Simulation summary

## trigonal Ga3AlIn4S2Se6 in P3m1, trigonal
PBE+D3(BJ) results
hole conductivity effective mass (directional harmonic mean): 0.231 m_e

## monoclinic SnMg2SiN4 in P21, monoclinic
PBEsol results
remark: doubtful
hole conductivity effective mass (directional harmonic mean): 1.825 m_e

## monoclinic GaAlZn3O6 in Pm, monoclinic
LDA results
hole conductivity effective mass (directional harmonic mean): 1.142 m_e
ΔH_mix relative to Zn3Ga2O6 (R3m) and Zn3Al2O6 (R3m): 0.905 meV/atom

## monoclinic ordered Mg0.5Zn0.5I2 in P2/m, monoclinic, 2D form, 1 layer
r2SCAN+rVV10 results
hole conductivity effective mass (directional harmonic mean): 0.516 m_e